compound; space group; system; functional; remark; result
GePbCSn; P3m1, #156; -; DFT-LDA; -; "density of electronic states g(E) within roughly 0.2 eV on either side of the Fermi level 0.253 states/eV per atom; Fermi-surface average of vF 3.870 10⁵ m/s"
Cd3HgTe4; Cm; -; PET-OMat-S (machine-learned potential); -; volume per atom 36.5 Å³ per atom
Zn₂CdMgO₄; Cm, #8; -; MACE-MPA-0 (machine-learned potential); without LO-TO splitting; highest optical phonon frequency at Γ 508 cm⁻¹
TaNbC; P3m1; neutral Nb-on-Ta antisite, 27-atom cell; WC; -; density of electronic states g(E) within roughly 0.4 eV on either side of the Fermi level 0.390 states/eV per atom
Zn (zinc); -; (0001) surface slab, thickness ≈ 7 Å, Ag substituted for the outermost Zn; MS2; doubtful; density of electronic states g(E) within roughly 0.2 eV on either side of the Fermi level 0.307 states/eV per atom
Zn₃CaSe₄; Amm2, #38; (010) facet, thickness t = 15.2 Å; DFT (PBE); -; surface energy 0.84 J/m²
TaNbP2; Imm2; neutral Nb-on-Ta antisite, 32-atom cell; r2SCAN meta-GGA; -; density of electronic states g(E) within roughly 0.4 eV on either side of the Fermi level 0.244 states/eV per atom
MnTi₂Ca₂O₈; C2/m, #12; -; DFT (PBE); -; "calculated largest energy gap near the Fermi level 2.116 eV; calculated energy separation between the highest filled and lowest empty states 2.116 eV"
CuPt-ordered In₂AsSb; -; tellurium atom occupying an antimony lattice site (Te_Sb), on 1 of 7 sublattice sites; DFT (PBEsol); -; density of electronic states g(E) within roughly 0.4 eV on either side of the Fermi level 0.143 states/eV per atom
LuNbO₄ (lutetium niobate); P2/c, #13; (001) facet, thickness t = 5.2 Å; r2SCAN+rVV10; -; electron affinity (EA) 3.21 eV
SnTiS₄; Imma, #74; gallium atom occupying a tin lattice site (Ga_Sn), on 1 of 6 sublattice sites; DFT (PBE); doubtful: it includes the strain energy of another functional's geometry; substitutional energy -0.08 eV
Al₃In₂ScN₆; P3m1, #156; -; RPBE; doubtful: it includes the strain energy of another functional's geometry; enthalpy of formation -0.69 eV per atom